Computed values

compound & space group & theory & calculated band-gap energy [eV] \\
\hline
CuAuCdSiTe4 & I-4, no. 82 & WC & 0.00 \\